Simulation summary

We ran PBE+D3(BJ) on CdCl2 (cadmium(II) chloride) (space group P-3m1, no. 164) and found that its formation energy is -1.2 eV/atom. In the lab, CdCl2 (trigonal, R-3m) shows a formation enthalpy of -392 kJ/mol. We ran GGA-PBEsol on RhIrO4 (space group Cmmm) (+1.6% uniaxial strain along [001]) and found that its unit-cell edge length a is 6.265 Å, its length of lattice vector b is 6.315 Å, its c is 3.167 Å, its crystallographic density D_x is 9.518 g/cc, its ⟨d_NN⟩ is 1.944 Å and its shortest bond length from Rh to its first coordination sphere is 1.966 Å.